We ran HSE06@PBE on a two-dimensional crystal of AgAs2BiSe6 (on the lattice of AgP2BiSe6) (remark: doubtful) and found that its ionization energy is 6.14 eV.
When trigonal magnesium lutetium nickel phosphide MgLuNi2P2 (space group P-3m1) is calculated with DFT (PBEsol), the DOS near E_F (about ±0.2 eV) is 0.432 states/eV per atom, the polycrystalline shear modulus in the Voigt-Reuss-Hill approximation is 51.32 GPa, the Young's modulus (Voigt–Reuss–Hill average) is 133.4 GPa, the stiffness matrix element C11 is 265.5 GPa, the stiffness matrix element C12 is 120.9 GPa and the stiffness matrix element C13 is 67.60 GPa.